Calculated properties

- ordered Ta0.5Nb0.5P (Pmm2), +5.4% shear strain between [001] and [010]: PBE theoretical band gap 0.00 eV
- Li2Mg2NP (R3m): SevenNet-0 (machine-learned potential) shear modulus (Hill average) 46.37 GPa, Young's modulus (Hill average) 116.7 GPa, elastic constant C11 128.1 GPa, elastic constant C12 60.00 GPa, elastic constant C13 47.47 GPa, elastic constant C33 161.2 GPa
- ordered Ba0.5Sr0.5HfO3 (Amm2): r2SCAN+rVV10 electron effective mass 0.48 electron masses
- diamond (C), +5.4% shear strain between [110] and [001]: PBEsol energy relative to the unstrained cell 29.52 meV/atom, shear stress 31.11 GPa
- yttrium thallium gallium selenide YTl2GaSe4 (P2/m): PBEsol mean distance from the Y site to its 6 nearest neighbours 2.830 Å
- wolframite-type ScTaO4 (P2/c): r2SCAN theoretical band gap 4.49 eV
- ordered Sc0.5In0.5N (C2/m): TPSS (remark: doubtful: it includes the strain energy of another functional's geometry) formation energy -0.85 eV per atom
- CsO (Immm), +2% biaxial strain in the (100) plane, other dimensions held: vdW-DF-C09 theoretical smallest direct gap 2.047 eV
- hafnium platinum selenide HfPtSe4 (P2/m): PBE+D3(BJ) volume 22.4 Å³ per atom
- ZrNb5CN5 (P4mm), -0.8% uniaxial strain along [001]: PBEsol volume 10.8 Å³ per atom
- SnGe3Si2N8 (Pm), +1.6% uniaxial strain along [010]: PBEsol longest distance from N to its first shell of neighbours 2.009 Å, mean transverse strain -0.321 %
- molybdenum tungsten oxide MoW2O9 (Cmmm), -1.5% uniaxial strain along [001]: PBE volume 15.1 Å³ per atom
- ordered TlCuCl1.5Br1.5 (Cm): LDA lowest optical phonon at the zone centre (negative if imaginary) 28.86 cm⁻¹
- GeCSi10 (Cm), +1.12% shear strain between [010] and [001]: PBE energy relative to the unstrained cell 0.376 meV/atom, shear stress 0.567 GPa
- Sc2SeTe2 (P-6m2), +2% biaxial strain in the (0001) plane: PBE theoretical band gap 0.00 eV
- lanthanum iron oxide LaFeO3 (R-3c), no spin: WC (remark: doubtful: it includes the strain energy of another functional's geometry) energy relative to the ferromagnetic start 376.6 meV per Fe atom